AgAsSe (No. 62), on the lattice of AgSbSe by SOGGA -> theoretical E_g 0.00 eV
Br₆CdRbSc (No. 149) by DFT (r2SCAN) -> crystal density 3.652 g/cm³, average nearest-neighbor distance ⟨d_NN⟩ 2.765 Å, unit-cell parameter a 7.050 Å, lattice parameter c 7.628 Å, ⟨d_NN⟩ (Cd site, 6-fold coordination) 2.782 Å
BaSr₂Zn (No. 99) by PET-OMAD-S (machine-learned potential) -> bulk modulus K 15 GPa
hcp gold by hybrid DFT (HSE06) (remark: without LO-TO splitting) -> highest optical phonon frequency at Γ 138 cm^-1
H₈PdPtSr₂ (No. 12) by HSE12+SOC -> electron effective mass 0.32 m_0
Al₂Ga₃Sb₅ (No. 119) by DFT (PBEsol) -> atomic volume 28.9 A^3/atom
Ca₂O₈Sn₃ (No. 12), +2% uniaxial strain along [010] by PET-OMAD-S (machine-learned potential) -> atomic volume 13.9 A^3/atom
InAl2NAs2 (P3m1), +3% biaxial strain in the (0001) plane, other dimensions held by DFT (LDA) -> strain-induced change in total energy 20.97 meV per atom, avg. in-plane stress (+ = tension) 5.301 GPa
Al₆As₄GaP₃ (No. 12) by PET-OMat-S (machine-learned potential) -> atomic volume 17.8 A^3/atom
CaZn2In (Fm-3m) by WC -> theoretical E_g 0.00 eV
AsBiCa₄O (No. 107) by DFT (r2SCAN) -> ΔH_f -1.84 eV atom⁻¹
AgBaGaPd (No. 160) by MACE-MPA-0 (machine-learned potential) -> elastic modulus C44 12.26 GPa, ν_VRH 0.328, longitudinal sound speed in the polycrystalline material 3.059 km s⁻¹, polycrystalline transverse sound velocity 1.546 km s⁻¹, Debye temperature derived from elastic moduli 174.6 K
LaZnAl (Imma) by SCAN+rVV10 -> density of states within about 0.2 eV of the Fermi energy 0.565 states/eV per atom
TiAg2Al3 (Pm), on the lattice of TiCu2Al3 by DFT (r2SCAN) -> theoretical E_g 0.00 eV
ZrSSe (P21/m), +0.75% biaxial strain in the (100) plane by PET-OMAD-S+D3(BJ) (machine-learned potential) -> frequency of the lowest Γ-point optical mode (negative values denote imaginary frequencies) 81.33 cm^-1
GeNi₅Sn (No. 123) by BLYP -> density of states within about 0.2 eV of the Fermi energy 0.578 states/eV per atom